First-principles data

formula  theory  remark  result
MgSe/Hg0.625Mg0.375S0.75Te0.25 on InP(110)  HSE06 with spin–orbit coupling  -  electron barrier from MgSe into Hg0.625Mg0.375S0.75Te0.25 -1.484 eV; hole barrier from MgSe into Hg0.625Mg0.375S0.75Te0.25 -1.116 eV; calculated band gap Eg of MgSe 3.533 eV; calculated band gap Eg of Hg0.625Mg0.375S0.75Te0.25 0.934 eV
junction between β-Ga1.75In0.25O3 and β-Al0.25In0.25Ga1.5O3, (010) orientation, at the in-plane lattice constant of β-Ga1.75In0.25O3  a dielectric-dependent hybrid with spin–orbit coupling  -  electron barrier from β-Ga1.75In0.25O3 into β-Al0.25In0.25Ga1.5O3 0.198 eV; calculated band gap Eg of β-Ga1.75In0.25O3 4.747 eV; calculated band gap Eg of β-Al0.25In0.25Ga1.5O3 4.904 eV
AlAs0.875Sb0.125/Al0.5Ga0.5As on In0.4375Al0.5625P(001)  HSE06 with spin–orbit coupling  -  electron barrier from AlAs0.875Sb0.125 into Al0.5Ga0.5As 0.328 eV; hole barrier from AlAs0.875Sb0.125 into Al0.5Ga0.5As 0.004 eV; calculated band gap Eg of AlAs0.875Sb0.125 1.619 eV; calculated band gap Eg of Al0.5Ga0.5As 1.951 eV
KNb0.5Sb0.5O3/PbZr0.5Sn0.5O3 on KNb0.5Sb0.5O3(001)  a dielectric-dependent hybrid with spin–orbit coupling  this method failed a lab check: barrier for electrons  electron barrier from KNb0.5Sb0.5O3 into PbZr0.5Sn0.5O3 -0.470 eV
junction between InAs and In0.625Ga0.375As0.9375P0.0625, (110) orientation, at the in-plane lattice constant of InAs  HSE06 with spin–orbit coupling  -  electron barrier from InAs into In0.625Ga0.375As0.9375P0.0625 -0.067 eV; hole barrier from InAs into In0.625Ga0.375As0.9375P0.0625 -0.092 eV; calculated band gap Eg of InAs 0.300 eV; calculated band gap Eg of In0.625Ga0.375As0.9375P0.0625 0.141 eV
junction between Ga0.875In0.125Sb and GaSb, (110) orientation, at the in-plane lattice constant of GaSb  HSE06 with spin–orbit coupling  -  electron barrier from Ga0.875In0.125Sb into GaSb 0.064 eV; hole barrier from Ga0.875In0.125Sb into GaSb 0.059 eV; calculated band gap Eg of Ga0.875In0.125Sb 0.470 eV; calculated band gap Eg of GaSb 0.593 eV
junction between In0.625Al0.375As0.6875Sb0.3125 and GaSb, (001) orientation, at the in-plane lattice constant of InAs  HSE06 with spin–orbit coupling  -  electron barrier from In0.625Al0.375As0.6875Sb0.3125 into GaSb 0.347 eV; hole barrier from In0.625Al0.375As0.6875Sb0.3125 into GaSb -0.504 eV; calculated band gap Eg of In0.625Al0.375As0.6875Sb0.3125 0.767 eV; calculated band gap Eg of GaSb 0.610 eV
PbZr0.75Ge0.25O3/Ba0.5Pb0.5Hf0.5Ti0.5O3 on Ba0.5Pb0.5Hf0.5Ti0.5O3(001)  a dielectric-dependent hybrid with spin–orbit coupling  this method failed a lab check: barrier for electrons  electron barrier from PbZr0.75Ge0.25O3 into Ba0.5Pb0.5Hf0.5Ti0.5O3 0.095 eV
junction between InP and In0.5625Al0.4375As0.5625P0.4375, (001) orientation, at the in-plane lattice constant of InP  HSE06 with spin–orbit coupling  -  electron barrier from InP into In0.5625Al0.4375As0.5625P0.4375 0.322 eV; hole barrier from InP into In0.5625Al0.4375As0.5625P0.4375 -0.091 eV; calculated band gap Eg of InP 1.384 eV; calculated band gap Eg of In0.5625Al0.4375As0.5625P0.4375 1.614 eV
junction between In0.1875Al0.8125As0.1875P0.8125 and AlP0.75As0.25, (110) orientation, at the in-plane lattice constant of AlP0.75As0.25  HSE06 with spin–orbit coupling  -  electron barrier from In0.1875Al0.8125As0.1875P0.8125 into AlP0.75As0.25 -0.014 eV; hole barrier from In0.1875Al0.8125As0.1875P0.8125 into AlP0.75As0.25 0.148 eV; calculated band gap Eg of In0.1875Al0.8125As0.1875P0.8125 1.983 eV; calculated band gap Eg of AlP0.75As0.25 2.117 eV
YAl0.5Lu0.5O3/KTaO3 on PbTiO3(001)  a dielectric-dependent hybrid with spin–orbit coupling  this method failed a lab check: barrier for electrons  electron barrier from YAl0.5Lu0.5O3 into KTaO3 -3.385 eV
junction between In0.375Al0.625As0.9375P0.0625 and In0.625Al0.375As0.6875P0.3125, (001) orientation, at the in-plane lattice constant of InP  HSE06 with spin–orbit coupling  -  electron barrier from In0.375Al0.625As0.9375P0.0625 into In0.625Al0.375As0.6875P0.3125 -0.237 eV; hole barrier from In0.375Al0.625As0.9375P0.0625 into In0.625Al0.375As0.6875P0.3125 -0.004 eV; calculated band gap Eg of In0.375Al0.625As0.9375P0.0625 1.646 eV; calculated band gap Eg of In0.625Al0.375As0.6875P0.3125 1.405 eV